Computed values

- monoclinic WTiSiGe3 (C2, No. 5), (100) facet, 6.3 Å film: r2SCAN+SOC E_vac − EF 4.5 eV